Simulation summary

Q: What does optB88-vdW//rev-vdW-DF2 give for HCHO* → HCO* + H* on Ru(0001) with 3.1 Me-amd per nm² (1.59 nm² cell, Me-amd: N,N'-dimethylacetamidinate) (remark: the same calculation in rev-vdW-DF2 missed its lab check on clean surfaces' barriers)?
A: The transition-state energy relative to the adsorbed reactant is 0.07 eV.

Task: estimate the RPBE//rev-vdW-DF2 result for the reaction MoO2(acac)2* → MoO2(CH3C(O)CC(CH3)O)(acac)* + H* on Mo(110) precovered with 24.0 B per nm² (1.75 nm² cell, acac: acetylacetonate) (remark: a ligand has nearly left the adsorbed molecule; the barrier may be too high, as the path starts above the reactants' lowest state; the search may have missed a lower arrangement of the layer).
Answer: transition-state energy relative to the adsorbed reactant 2.03 eV

Task: estimate the optB88-vdW//rev-vdW-DF2 result for the reaction Rh(acac)(cod)* → Rh(CH3C(O)CHC(CH2)O)(cod)* + H* on Rh(211) precovered with 1.1 acac per nm² (1.78 nm² cell, acac: acetylacetonate, cod: 1,5-cyclooctadiene) (remark: the same calculation in rev-vdW-DF2 missed its lab check on clean surfaces' barriers).
Answer: transition-state energy relative to the adsorbed reactant 0.49 eV and transition-state energy relative to the gas-phase reactant -3.07 eV

Task: estimate the rev-vdW-DF2 result for the reaction Ir(EtCp)(cod)* → Ir(EtCp)* + cod* on Ir(111) precovered with 3.7 CO per nm² (1.61 nm² cell, cod: 1,5-cyclooctadiene) (remark: this method missed its lab check on clean surfaces' barriers; the barrier may be too high, as the path starts above the reactants' lowest state; a lower path, on which other bonds change too, may exist; DFT didn't follow the whole path).
Answer: transition-state energy relative to the adsorbed reactant 1.83 eV and transition-state energy relative to the gas-phase reactant 0.43 eV

Q: What does rev-vdW-DF2 give for surface decomposition of C2H4* to CH2CH* + H* on the Al termination of NiAl(100) (remark: this method missed its lab check)?
A: The transition-state energy relative to the adsorbed reactant is 1.31 eV and the transition-state energy relative to the gas-phase reactant is -0.49 eV.